DFT results

Compound  Symmetry  Functional  Remark  Lattice thermal conductivity anisotropy κ_max/κ_min at room temperature (r2SCAN)  Minimum over directions of the r2SCAN lattice thermal conductivity (LTC) at room temperature [W/m·K]  κl,avg (300 K, phonon BTE, r2SCAN) [W/m·K]
double perovskite Eu2HoO6Ta  -  Boltzmann equation in r2SCAN  without scattering by spins  1.1  3.69  3.96
rhombohedral Al4As4CdMn5Se6  R3m, No. 160  Boltzmann equation in r2SCAN  without scattering by spins  2.5  3.68  7.44